Simulation summary

Sc2ZrPd3 [P4/mmm]
functional: PBEsol
electronic density of states near the Fermi level (within about 0.2 eV): 0.843 states/eV per atom
C11: 123.9 GPa
C12: 136.0 GPa
C13: 128.3 GPa
C33: 167.5 GPa
C44: 46.47 GPa

Ru4SnN2O [P-6m2]
functional: HSE06
electronic density of states near the Fermi level (within about 0.2 eV): 0.524 states/eV per atom

Cu2Te2S [C2/m], +3% (001) biaxial strain, out-of-plane dimension fixed
functional: HSE06
electronic density of states near the Fermi level (within about 0.2 eV): 0.273 states/eV per atom
strain energy: 13.03 meV/atom
average in-plane stress (σxx + σyy)/2 (tensile > 0): 2.567 GPa

PdCu [R-3m], constrained to the PdAg lattice
functional: LDA
electronic density of states near the Fermi level (within about 0.2 eV): 0.547 states/eV per atom
average vF: 5.790 10⁵ m/s
free-carrier plasma energy averaged over all directions: 5.965 eV
ωp (basal plane): 6.184 eV
ħω_p,c: 5.504 eV
direction-averaged ρλ: 9.057 10⁻¹⁶ Ω m²